First-principles data

When NaCl-type GaN with Cr substituting 4.17% of the cations (no applied stress, one SQS realization with cell contents Ga₄₆Cr₂N₄₈) is calculated with HSE06 on r²SCAN+rVV10 geometries (remark: the same calculation in r2SCAN+rVV10 missed its lab check), the energy referenced to the wurtzite polymorph is 846.6 meV per formula unit.

When Ti on Nb's site in NbN (space group P-6m2) (rich limits set by the pure elements or spontaneous vacancies, ignoring other compounds) is calculated with PBEsol on r²SCAN geometries (remark: not checked against measurements), the solution energy of Ti under Nb-rich conditions, relative to bulk Ti is -0.64 eV and the solution energy of Ti under N-rich conditions, relative to bulk Ti is -3.30 eV.

We ran DFT-HSE06 on an O vacancy decorated with 2 H atoms in the interfacial region of SiO₂ on the polar faces of GaN (0.7 Å inside the a-SiO₂ layer, measured from interface 1 with the Ga-face (0001) of GaN) (remark: one site in one model; not checked against measurements) and found that its binding energy against dissociation into 2 free H atoms (positive = bound), with charge +2 conserved is 6.04 eV, its binding energy against dissociation into 2 free H atoms (positive = bound), with charge +1 conserved is 5.60 eV, its binding energy against dissociation into 2 free H atoms (positive = bound), with charge 0 conserved is 5.81 eV, its energy released on binding 2 free H atoms, EF at mid-gap of GaN is 6.04 eV and its binding energy w.r.t. 2 gas-phase H atoms (positive when bound), Fermi level at the conduction band edge of GaN is 5.81 eV.

When zinc replacing one aluminum atom in the outermost layer of the (110) surface of RuAl terminated by aluminum and ruthenium is calculated with RPBE on rescaled rev-vdW-DF2 geometries (remark: the same calculation in rev-vdW-DF2 missed its lab check on pure metals), the Zn_Al defect formation energy with chemical potentials from solid Zn and solid Al is 1.13 eV and the E_seg (vs. equivalent site 4.2 Å deep, negative when this site is preferred) is -0.52 eV.

When SiBrCl* dissociation to SiBr* and Cl* on Mo/Si-terminated t-MoSi₂(110) is calculated with rev-vdW-DF2 (remark: this method missed its lab check; the saddle is mainly another motion than the bond's breaking), the energy barrier for the surface reaction from the adsorbed initial state is 0.22 eV.

We ran RPBE//r²SCAN+rVV10 on the reaction H2(g) + Cl* → H* + HCl(g) (exchange with a surface group; the molecule's H atom bonds to the surface group's Cl atom, and the rest of the molecule stays on the surface) at a surface Ga atom on otherwise clean GaAs(111)A-2×2 (a neighbouring As bears H, 1.66 nm² cell) (remark: not checked against measurements) and found that its E_ads before reaction (negative = bound) is 0.03 eV, its reaction energy with both reactants and products at infinite separation is 1.02 eV, its energy of the adsorbed products relative to the separated reactants, before desorption is 1.00 eV and its product desorption energy is 0.03 eV.

When an O atom (bonded to 2 In and 2 Ga at 1.93 to 2.24 Å) in indium gallium oxide (amorphous, 3 In per 1 Ga) (quenched sample no. 7, free of defects) is calculated with DFT-r2SCAN (remark: such values missed their lab check; a learned potential made the glass), the ¹⁷O quadrupole coupling constant (C_Q) is 1.96 MHz and the quadrupole asymmetry parameter η is 0.15.

We ran rev-vdW-DF2 on interstitial N at the coincidence interface of B20 CoSi(001) with two sheets of graphene (one solute atom per 0.77 nm², matched at 4:15 surface cells, rotated by 15°, graphene strained by 0.8% and -3%) (remark: the same calculation in r2SCAN missed its lab check; an idealized interface, with no sites tried inside the graphene; the interface was relaxed in a higher electronic state) and found that its strengthening/embrittling energy per solute atom in the Rice-Wang model (solute on the cleaved graphene face, embrittling when negative) is 4.32 eV.

When Cl diffusion along the coincidence interface of Rh(111) with N-terminated TiN(111) (matched at 16:13 surface cells, rotated by 13.9°, TiN strained by -0.4% and -0.4%) is calculated with DFT-PBEsol (remark: the same calculation in r2SCAN missed its lab check; an idealized interface), the migration energy of the substitutional chlorine–rhodium vacancy complex along [1̄01] is 1.92 eV and the migration energy of the substitutional chlorine–rhodium vacancy complex along [12̄1] is 1.92 eV.

When the H₃PO₄-aided aqueous reaction of water with the SiO₂ model cluster Si(OH)₃-OSi(OSiH₃)₃ that breaks the Si–O bond (3 additional explicit H₂O, etchant at 1 mol L⁻¹, associative reaction path) is calculated with ωB97M-V/C-PCM//B3LYP-D4 (remark: this method missed its lab check), the maximum Gibbs energy rise from the reactants or any minimum to a later transition state at 25 °C is 63.8 kJ mol⁻¹ and the per-bond log10 TST rate (rate in s⁻¹) for 1 M etchant at T = 25 °C is 1.6.

When a Pd atom occupying a Mg lattice site (Pd_Mg) in magnesium monoxide (net magnetization 1 μB (q = +1), 2 μB (q = 0)) is calculated with DD-r²SCAN (remark: such values missed their lab check), the PL FWHM (0 K, electron capture, initial charge +1) is 0.87 eV.

When cleavage through a sheet of Ti on Cu sites in the (100) plane of Cu (space group Fm-3m) (3.92 Ti per nm² or 1 per 4 primitive cells of the plane, neutral cell, cut between atomic planes 1.79 Å apart) is calculated with RPBE on rescaled r²SCAN geometries (remark: not checked against measurements), the relaxed W_sep (total for the two surfaces) is 2.71 J m-2.

We ran rev-vdW-DF2 on HCOO adsorbed on Rh(211) precovered with 1.7 acac per nm² (1.78 nm² cell, acac: acetylacetonate) (remark: this method missed its lab check on clean surfaces) and found that its formation energy E_f with respect to gaseous H₂O, CH₄ and H₂ is 0.70 eV.

When the reaction CO* → C* + O* on Si-terminated ZrSi2(021) (axes c < a < b) is calculated with harmonic transition-state theory on rev-vdW-DF2 (remark: this method missed its lab check on barriers), the log10 of the rate constant of the forward reaction in s⁻¹ at 200 °C is 2.7, the log10 of the rate constant of the forward reaction in s⁻¹ at 300 °C is 4.3, the log10 of the rate constant of the forward reaction in s⁻¹ at 400 °C is 5.4, the log10(k_rev/s⁻¹) at 300 °C, per site at unit coverages is -10.5 and the log10 of the reactive sticking probability at 300 °C is -1.9.

We ran DFT-r2SCAN on dissolved Au in Mo3Si (space group Pm-3n) (rich limits set by the pure elements or spontaneous vacancies, ignoring other compounds) (remark: not checked against measurements) and found that its Mo-rich equilibrium activation enthalpy of interstitial diffusion, with its most stable site as the zero of energy is 8.23 eV and its Si-rich equilibrium activation enthalpy of interstitial diffusion, with its most stable site as the zero of energy is 6.91 eV.

When a (001) slab in vacuum with 10 cation layers cleaved from bulk α-PbO₂-type SnO₂ (space group Pbcn) (Miller indices referred to a 4.7 × 5.7 × 5.2 Å cell, clean surface) is calculated with r²SCAN+rVV10 (remark: not checked against measurements), the surface energy σ (mean of both faces) is 1.90 J m-2, the E − E_bulk(rutile, P42/mnm) is 361.5 meV per cation, the energy of the parent bulk crystal relative to bulk rutile (P42/mnm) is 41.3 meV per cation and the unsigned vacuum potential jump ΔV_vac between opposite faces is 0.00 eV.

We ran r²SCAN on HSE06 geometries on the S–Ga complex (S_O–Ga_Si) in α-quartz silicon(IV) oxide (space group P3₂21) (charge 0, spin 1/2, about C1 symmetry, nucleus: S with 1 Si at 2.12 Å and 1 Ga at 2.34 Å, part of the defect and with the most spin) and found that its CQ(³³S) is -34.1 MHz and its integrated spin magnetization in the atom's Voronoi volume is 0.804 electrons.

When the aqueous cleavage of the Ge-Si bond of GeH3-SiH3 (a cluster model of SiGe) by OH⁻ with N(CH3)4⁺ (3 further explicit waters, etchant at 1 mol/L, its parts already together, direct path with no adduct) is calculated with ωB97M-V/SMD//B3LYP-D4 (remark: this method missed its lab check; ωB97M-V's barriers for Ge and SiGe are far above those from measured etch rates), the maximum Gibbs energy rise from the reactants or any minimum to a later transition state at 25 °C is 108.3 kJ mol⁻¹ and the log10 of the pseudo-first-order Eyring rate constant per bond in s⁻¹ at 25 °C and 1 mol/L preassociated etchant is -6.2.

We ran r²SCAN on r²SCAN+rVV10 geometries on the adsorbed product of the step InMe3 → InMe2* + Me* on Mo(110) with one threefold-site O atom per two top-layer Mo atoms (2×1 periodicity) (surface coverage 0.89 nm⁻²) (remark: the product may have lower forms) and found that its work function after adsorption is 4.00 eV.

When H₂O₂ oxidation of the Ge–Ge linkage of Ge(OH)₂F-GeH₃ (a molecular model of germanium) in water (1 M etchant, +3 explicit H2O, multi-step oxidation) is calculated with r²SCAN-D4/SMD//B3LYP-D4 (remark: this method missed its lab check), the reactant-complex free energy at 25 °C, referenced to the free reactants is 16.8 kJ mol⁻¹, the ΔG(separated reactants → intermediate adduct) at 25 °C is 31.2 kJ mol⁻¹, the free energy of the second transition state (Ge–O bond forming, Ge–Ge and O–O bonds breaking, hydrogen transfer) with respect to the isolated reactants at 25 °C is 59.7 kJ mol⁻¹ and the Gibbs free energy change from the separated reactants to the product complex at 25 °C is -341.2 kJ mol⁻¹.

We ran DFT-HSE06 on an O vacancy near the interface of orthorhombic Hf0.5Zr0.5O2(100) on amorphous Al2O3 (2.3 Å into the amorphous Al2O3 from interface 1, total charge 0, reaction: the O vacancy + H2 → 2 H on its cations) (remark: one path at one site in one model; not checked against measurements) and found that its initial-state energy, EIS, with the lone neutral site and H₂ in the gas phase as the energy zero is 0.63 eV, its apparent activation energy relative to the separated neutral site and gas-phase H₂ is 1.52 eV and its final-state energy, EFS, with the bare neutral site and H₂ in the gas phase as the energy zero is -0.54 eV.

When the etch step (*Ge)SiH3 + H(g) → *Ge• + SiH4(g) (H• breaking the last Si-Ge back bond, from the Si side) on Ge(111) capped by a monolayer of H, one on each topmost Ge (A = 1.25 nm² per surface cell) is calculated with rev-vdW-DF2//r²SCAN+rVV10 (remark: r2SCAN+rVV10 missed its lab check on barriers; no saddle was found; semilocal DFT tends to lower or remove radicals' barriers), the highest overall barrier between any state and a later state, with the desorption step counted is 0.18 eV.

When an O atom (bonded to 3 Zn; to 1 In and 3 Zn without the defect; 2.67 Å from the defect) at interstitial H (charge +1; as a hydroxyl; nearest metals Zn at 2.4 Å, Zn at 2.4 Å, Zn at 2.5 Å, Zn at 2.6 Å and Zn at 2.7 Å) in indium zinc oxide (amorphous, 1 In per 5 Zn) is calculated with DFT-r2SCAN (remark: not checked against measurements; a learned potential made the glass; includes a lasting rearrangement of the glass; without the cell's charged background, about 0.2 eV higher per unit of positive charge; with the core hole its sign may differ), the initial-state ΔBE(O 1s) vs. the O mean in the defect-free film is -0.62 eV and the initial-state ΔBE(O 1s) vs. the same atom without the defect is -0.71 eV.

We ran HSE06 ΔSCF on r²SCAN+rVV10 geometries on an F atom (bonded to 2 La of the surface) of reacted SF6 (split into F4S (on La) and 2 × F (on La)) on La₂O₃(0001) (hexagonal phase, clean surface) (surface coverage 0.83 nm⁻²) (remark: its lab check passed, but had no case like this; other products may be lower; a little less sure, as it converged slowly) and found that its F 1s core-level binding energy (CLBE, from the surface's pre-adsorption vacuum level, aligned to one measured peak) is 688.55 eV.

When an In atom (bonded to 6 O; 2.67 Å from the defect) at interstitial H (charge -1; as a hydroxyl; nearest metals Ga at 2.2 Å, Ga at 2.4 Å, In at 2.7 Å, In at 3.0 Å and Ga at 3.2 Å) in indium gallium oxide (amorphous, 1 In per 5 Ga) is calculated with DFT-r2SCAN (remark: not checked against measurements; a learned potential made the glass; metals trap two of the electrons, and in HSE06 such forms are almost never as stable as charge +1; includes a lasting rearrangement of the glass; without the cell's charged background, about 0.2 eV higher per unit of positive charge; with the core hole its sign may differ), the initial-state ΔBE(In 1s) vs. the In mean in the defect-free film is -0.58 eV and the initial-state ΔBE(In 1s) vs. the same atom without the defect is -0.63 eV.

We ran DFT-r2SCAN on ordered Be-for-In substitution (1 per 8 In sites) in indium monophosphide (space group F4̄3m) (charge-neutral In₇BeP₈ cell with F4̄3m symmetry, under [111] uniaxial tensile stress, remaining stresses zero) and found that its ΔV/V0 at 20.6% tensile strain is 14.4 %, its ΔV/V0 at 21.2% tensile strain is 15.2 % and its ΔV/V0 at 22.5% tensile strain is 17.0 %.

When a cluster of 6 Ir atoms on Si(111) with each top Si atom bonded to one CH₃ (most favorable adsorption geometry found, cluster unreacted with the surface) is calculated with rev-vdW-DF2 (remark: the same calculation in r2SCAN+rVV10 missed its lab check; may include a change of the surface itself; an atom lies within the surface; a much lower form counts as reacted only by a slightly stretched bond; includes the cost of raising sunken adatoms to the surface; a larger cell may hold a lower, longer shape; rests on an intact structure that is metastable against reacting with the surface), the energy to remove one atom from the cluster as an isolated adatom is 0.13 eV.

We ran DFT-HSE06 on the vacancy–N complex (V_Se–N_Se) in zinc monoselenide (ground-state configuration in each charge state) (remark: not checked against measurements) and found that its formation energy relative to the unstrained crystal at -1.5% hydrostatic volume strain, charge -1, Fermi energy at the valence band edge is -319 meV, its formation energy relative to the unstrained crystal at +1.5% hydrostatic volume strain, charge -1, Fermi energy at the valence band edge is 293 meV, its formation energy relative to the unstrained crystal at -2% biaxial strain in the (001) plane, most stable orientation, defect charge -1, Fermi energy at the valence band edge is -465 meV, its formation energy relative to the unstrained crystal at +2% biaxial strain in the (001) plane, most stable orientation, defect charge -1, Fermi energy at the valence band edge is 162 meV, its strain-induced shift in formation energy for the lowest-energy defect orientation, uniaxial stress along [110], -1% strain, q = -1, EF = E_VBM is -170 meV and its strain-induced shift in formation energy for the lowest-energy defect orientation, uniaxial stress along [110], +1% strain, q = -1, EF = E_VBM is 7 meV.

When the abstraction Sn(CH₃)₄(g) + NH₂(g) → Sn(CH₂)(CH₃)₃(g) + NH₃(g) is calculated with transition-state theory with Eckart tunneling on PBE0-D3(BJ)//ωB97X-D3(BJ), the common logarithm of the high-pressure limiting rate coefficient in cm³ molecule⁻¹ s⁻¹ at 100 °C is -14.5, the common logarithm of the high-pressure limiting rate coefficient in cm³ molecule⁻¹ s⁻¹ at 200 °C is -14.1, the common logarithm of the high-pressure limiting rate coefficient in cm³ molecule⁻¹ s⁻¹ at 300 °C is -13.8 and the common logarithm of the high-pressure limiting rate coefficient in cm³ molecule⁻¹ s⁻¹ at 400 °C is -13.6.

We ran r²SCAN on HSE06 geometries on the Mg–Fe complex (Mg_Ga–Fe_Ga) in beta-gallium sesquioxide (charge -1, spin 5/2, on the Ga site with 6 O at a mean 2.00 Å and the Ga site with 6 O at a mean 2.00 Å, about C1 symmetry, nucleus: O with 2 Ga at 1.84 to 1.97 Å, 1 Fe at 2.07 Å and 1 Mg at 2.14 Å, 2.07 Å from the atom with the most spin) (remark: in a test radical the isotropic part was over 25% off the all-electron value) and found that its isotropic hyperfine interaction with the oxygen-17 nucleus is -12.7 MHz and its axial component of the ¹⁷O hyperfine tensor, (A∥ − A_iso)/2 is -2.71 MHz.

When an O atom (bonded to 4 Zn; 3.29 Å from the defect) at an O vacancy (charge 0; the missing O was bonded to 1 Ga and 3 Zn; nearest metals Zn at 1.7 Å, Zn at 1.7 Å, Zn at 1.9 Å, Ga at 2.1 Å and Ga at 3.3 Å) in amorphous 1:3:6 indium-gallium-zinc oxide is calculated with HSE06 on r²SCAN geometries (remark: such values missed their lab check; a learned potential made the glass), the ¹⁷O quadrupole coupling constant (C_Q) is 3.43 MHz.

When the elementary step Si₃H₈* → SiH₃SiH₂* + SiH₃* over the Si termination of NbSi₂(101̄2) in the presence of preadsorbed iodine (5.2 atoms/nm²) (lateral cell area: 1.53 nm²) is calculated with optB88-vdW//rev-vdW-DF2 (remark: not checked against measurements; an adsorbed state may be short-lived; the layer rearranges into a higher form than its reference, and a lower one may exist), the ΔE of reaction with adsorbates at infinite separation is -0.94 eV.